Computed values

ωB97M-V/SMD//B3LYP-D4 predicts that TS3 for W–O cleavage by HF in the WO3 cluster model WO2(OH)-OWO2OH in aqueous solution (3 further explicit waters, etchant at 1 mol/L, a path on which the metal first binds the new group; at this point: W-O breaks) has an intrinsic atomic orbital partial charge on the central tungsten atom of 2.14 e and an IAO charge on the leaving O of -0.82 e.
DFT-PBEsol predicts that perovskite-type BaTiO3 in which sodium replaces 2 of the barium atoms and tantalum replaces 2 of the titanium atoms in 8 formula units (unstressed Cm phase, single quasi-random configuration, pseudocubic frame with a ≤ b ≤ c) (remark: the same calculation in r2SCAN+rVV10 missed its lab check; the cell is polar, so this may be a frozen ferroelectric's response) has a soft-mode frequency (E ∥ a) of 85 cm^-1, a wavenumber of the soft transverse optical phonon polarised along b of 85 cm^-1, a wavenumber of the soft transverse optical phonon polarised along c of 87 cm^-1, an a-axis soft-mode contribution normalized to the a-axis ionic dielectric constant of 0.13, a relative contribution of the soft mode to the lattice dielectric constant along b of 0.13 and a soft-mode fraction of the ionic dielectric constant along c of 0.20.